| formula | space group | case | method | result |
|---|---|---|---|---|
| monoclinic hafnium dioxide | - | complex formed by an interstitial nitrogen atom and an interstitial nitrogen atom, charge 0, C1 symmetry, atom: one of the defect's two N, with 1 N and 3 Hf as neighbours | r²SCAN | on-site force constant (stiffest axis, with all other atoms held) 116.7 eV/Å²; on-site force constant (middle axis, with all other atoms held) 15.8 eV/Å²; on-site force constant (softest axis, with all other atoms held) 5.26 eV/Å² |
| diamond cubic elemental silicon | - | complex formed by substitutional selenium and an interstitial oxygen atom, charge 0, Cs symmetry, atom: the defect's O, with 2 Si as neighbours | r²SCAN | on-site force constant (stiffest axis, with all other atoms held) 58.3 eV/Å²; on-site force constant (middle axis, with all other atoms held) 4.18 eV/Å²; on-site force constant (softest axis, with all other atoms held) 1.51 eV/Å² |
| 4H-SiC | P63mc | P on Si's site next to interstitial N, 4H polytype, charge 0, Cs symmetry, atom: the defect's P, with 1 N and 3 C as neighbours | r²SCAN | on-site force constant (stiffest axis, with all other atoms held) 55.9 eV/Å²; on-site force constant (middle axis, with all other atoms held) 30.5 eV/Å²; on-site force constant (softest axis, with all other atoms held) 30.4 eV/Å² |
| β-trisilicon tetranitride | P63/m | complex formed by an interstitial hydrogen atom and an interstitial hydrogen atom, charge 0, C3h symmetry, atom: one of the defect's two H, with 1 H as neighbours | r²SCAN | on-site force constant (stiffest axis, with all other atoms held) 37.0 eV/Å²; on-site force constant (middle axis, with all other atoms held) 1.26 eV/Å²; on-site force constant (softest axis, with all other atoms held) 1.23 eV/Å²; harmonic zero-point energy with H less that with D 59 meV |